Computed values

Task: estimate the HSE06 on r²SCAN geometries result for Ti-substituted ZnO (P63mc, Zn-site dopant fraction 6.25%, dopant concentration 2.6×10²¹ cm⁻³) (neutral dopants on a regular lattice, r2SCAN cell of the dopant-free crystal, SOC off) (remark: this method missed its lab check).
Answer: rise of the absorption edge (undoped host with as many electrons in rigid bands) 1.999 eV, optical effective mass (undoped host with as many electrons in rigid bands) 0.550 m_e and unscreened plasma energy (undoped host with as many electrons in rigid bands) 2.57 eV

Task: estimate the LAK on r²SCAN geometries result for InAs (F-43m) with Ge on 3.12% of the As sites (5.6×10²⁰ cm⁻³) (periodic array of neutral dopants, at the undoped r2SCAN+rVV10 lattice, no spin-orbit coupling) (remark: the same calculation in HSE06 missed its lab check).
Answer: rise of the absorption edge 0.289 eV, optical effective mass of the holes 0.487 m_e and unscreened plasma energy 1.25 eV